Calculated properties

Within r2SCAN, MgTi3V2Si2O16 (space group P2_1/c, no. 14) is found to have an enthalpy of formation of -2.9 eV/atom.

Within r²SCAN+rVV10, Li3Mg2Al7Sb4Te8 (space group P1, no. 1) is found to have an enthalpy of formation of -0.6 eV/atom.

Pd4PtBi3Sb (space group P6_3/mmc, no. 194) was studied in r²SCAN+rVV10, where its enthalpy of formation equals -0.2 eV/atom.

La3InHf5Se3S10 (space group Fmm2, no. 42) was studied in r2SCAN, where its enthalpy of formation equals -1.9 eV/atom.

Within r2SCAN, Ga3Al4Sb7 (space group Imm2) is found to have an enthalpy of formation of -0.3 eV/atom.

V5Ni2Ru (space group P4/mmm, no. 123) was studied in r2SCAN, where its enthalpy of formation equals -0.2 eV/atom.

Y2Bi2O (space group C2/m, no. 12) was studied in r²SCAN+rVV10, where its enthalpy of formation equals -1.9 eV/atom.

Within rev-vdW-DF2, Sr4Sm4Ga3AlO16 (space group P1, no. 1) is found to have an enthalpy of formation of -3.0 eV/atom.

CuMg6Ni11O18 (space group P-1, no. 2) was studied in r²SCAN+U, where its enthalpy of formation equals -1.8 eV/atom.

Within HSE06+D3, TlI (space group Cmcm) is found to have an enthalpy of formation of -0.7 eV/atom. Measurements on it find a formation enthalpy of -123.8 kJ/mol (298 K).

Within r2SCAN, Pt4Bi3Sb5 (space group Pm, no. 6) is found to have an enthalpy of formation of -0.4 eV/atom.

NbSiO (space group Cmcm, no. 63) was studied in r2SCAN, where its enthalpy of formation equals -1.1 eV/atom.

Within r2SCAN, ScMo3N6 (space group P6322) is found to have an enthalpy of formation of -0.6 eV/atom.

Within r²SCAN+U, Ni13FeO14 (space group C2/m, no. 12) is found to have an enthalpy of formation of -1.2 eV/atom.

Within r2SCAN, BeAlVO4 (space group Pnma, no. 62) is found to have an enthalpy of formation of -3.0 eV/atom.

Within r²SCAN+rVV10, YSc3C3 (space group P222_1, no. 17) is found to have an enthalpy of formation of -0.6 eV/atom.

Within r2SCAN, Sc4Pt12B (space group Im-3m) is found to have an enthalpy of formation of -1.1 eV/atom.

Within r2SCAN, Ca2SnSe3 (space group C2/m, no. 12) is found to have an enthalpy of formation of -1.7 eV/atom.

Mg2Co5SiB2 (space group P4/mbm, no. 127) was studied in r2SCAN, where its enthalpy of formation equals -0.3 eV/atom.

Nb (space group Pnma) was studied in r2SCAN, where its enthalpy of formation equals 0.0 eV/atom.

brannerite-type MgV2O6 (space group C2/m, no. 12) was studied in r²SCAN+U+rVV10, where its enthalpy of formation equals -2.5 eV/atom. When it is measured, the formation enthalpy is -526.19 kcal/mol (298 K).

Al2OSe2 (space group R-3m, no. 166) was studied in rev-vdW-DF2, where its enthalpy of formation equals -1.5 eV/atom.

Ni2SiO4 spinel was studied in HSE06, where its enthalpy of formation equals -2.1 eV/atom. When it is measured, the formation enthalpy is -328 kcal/mol (spinel, 298 K).

Within BEEF-vdW, Mn2FeV3O8 (space group R3m, no. 160) is found to have an enthalpy of formation of -1.9 eV/atom.